Computed values

With r²SCAN+rVV10, we obtain for C20H26N4O6 in #2 an electron effective mass mn* (density of states) of 7.1 mₑ, an effective density of states in the conduction band at 300 K of 4.8e+20 per cm³, an energy of the next conduction band above the lowest one of 0.94 eV, a hole effective mass of 4.6 mₑ, a density of states effective mass of holes of 8.9 mₑ and an effective density of states at the valence band edge at 300 K of 6.7e+20 per cm³.

Calculations on MgCrO3 in #2 with r²SCAN+U yield a Curie temp. of 46 K, a mean-field ordering temperature of 110 K, a Curie–Weiss temperature of 110 K, a magnon bandwidth of 61 meV, a spin wave stiffness parameter Dsw of 29 meV Å² and a magnetic exchange stiffness (Aex) of 0.47 pJ/m.

With DFT (r2SCAN), we obtain for ErS2 in #14 a mh* (∥ c) of 0.15 mₑ, a mh* along b of 0.35 mₑ and an effective mass of holes in the a direction of 6.0 mₑ.

With r²SCAN+rVV10, we obtain for Sb3O4F in Cc (remark: elastically unstable) a single-crystal elastic constant C11 of 40.5 GPa, a single-crystal elastic constant C12 of 13.4 GPa, a single-crystal elastic constant C13 of 11.9 GPa, a single-crystal elastic constant C22 of 44.0 GPa, a single-crystal elastic constant C23 of 22.5 GPa and a single-crystal elastic constant C33 of 76.6 GPa.

With r²SCAN+rVV10 shifted to the HSE06 gap, we obtain for NaTlInCl3 in #11 a principal refractive index at 589 nm (axis inclined 3° to c) of 1.79, a refractive index n for 589 nm light polarised nearly normal to the b–c plane of 2.34 and a nb(589 nm) of 2.52.

With r²SCAN+rVV10, we obtain for Rb2ZrS4 in #61 a mean atoms-in-molecules (AIM) basin volume for Rb of 27.3 Å3, a mean atoms-in-molecules (AIM) basin volume for Zr of 12.9 Å3 and a mean atoms-in-molecules (AIM) basin volume for S of 31.5 Å3.

Calculations on Li2MgHfSe4 in P2/m with r²SCAN shifted to the HSE06 gap yield a theoretical energy difference ΔE (absorption onset minus band gap) of 0.08 eV, an absorption threshold for vertical transitions at α = 10 μm⁻¹ of 3.08 eV, an α at 589 nm (direct transitions only) of 3.0 per μm and a photovoltaic efficiency limit of a 0.5 μm film from direct optical transitions of 26.6 %.

With DFT (r2SCAN), we obtain for Y4CoZn3 in #123 a mean atoms-in-molecules (AIM) charge on Y of 1.46 e, a mean atoms-in-molecules (AIM) charge on Co of -1.59 e and a mean atoms-in-molecules (AIM) charge on Zn of -1.42 e.